DFT results

According to HSE06, Hf2NiSi2 (Immm) has a formation energy of -0.89 eV/atom.

According to optB86b-vdW, YIrAl2 (Cmcm) (remark: doubtful: it includes the strain energy of another functional's geometry) has a formation energy of -0.86 eV/atom.

According to SevenNet-0 (machine-learned potential), CsTlGeCl5Br (Imm2) has a formation energy of -1.23 eV/atom.

According to PBEsol, Zr4BN3 (Pm-3m) has a formation energy of -1.66 eV/atom.

According to PBEsol, ordered PbS0.25Te0.75 (R-3m) has a formation energy of -0.41 eV/atom.

At the HSE06 level, TiWRuC (P-6m2) shows a formation energy of -0.41 eV/atom.

According to r2SCAN, ordered Mg0.5Zn0.5O (Pmmn) has a formation energy of -2.30 eV/atom.

According to RPA@r²SCAN, ScLiO2 (R-3m) has a formation energy of -3.10 eV/atom.